Simulation summary

[evGW0 from r²SCAN] Au2SiO3 (P212121): lowest direct quasiparticle bandgap at the evGW₀ level = 2.61 eV
[r²SCANh] BaSn3O4 (P-62c): theoretical smallest direct band-gap energy Eg,dir = 2.71 eV, theoretical E_gap with SO coupling = 2.70 eV, theoretical density = 5.96 g/cm3, energy relative to competing phases = 49 meV/atom
[r2SCAN meta-GGA] In3GeO6 (Cmc21): rigidity modulus = 46 GPa, E-modulus = 124 GPa
[r²SCAN, without spin-orbit coupling, over all directions] Zn3SeS2 (Cc): average electron effective mass = 0.18 m_e
[r2SCAN meta-GGA] CuZnGaSe3 (C222), (011) surface, slab: large: adsorption energy E_ads of O at the r2SCAN level = 1.907 eV, adsorption energy of OOH calculated with the r²SCAN functional = 3.76 eV, E_ads(O) − E_ads(OOH) (r²SCAN) = -1.85 eV
[r2SCAN meta-GGA] Y3Zn11 (Immm): atomic volume = 17.4 Å³ per atom
[r2SCAN meta-GGA] Mg8Se7S (F-43m), (331) slab: surface energy = 0.71 J/m²
[r²SCAN+rVV10] Ti6Ge5 (Ibam), (011) slab: surface energy = 1.94 J/m²
[r²SCAN+rVV10] Ag2ZnSiTeS3 (P1): heat of formation = -0.48 eV/atom
[HSE06 hybrid DFT] CaLaGa3O7 (Cmm2), neutral V_O center: vacancy-induced change in total magnetic moment = 0.00 μB
[r²SCAN+rVV10] EuMg2Al2N4 (Cm) (remark: the magnetic order is undecided): net spin moment = 0.78 μ_B/atom
[a hydrogen-like model (on r²SCAN's band mass)] Cu2CdGeTe2S2 (C2), F_i center (remark: a hydrogen-like estimate): defect acceptor level above the valence band edge = 0.04 eV, deepest defect transition level, from the nearer of the VBM and CBM = 0.04 eV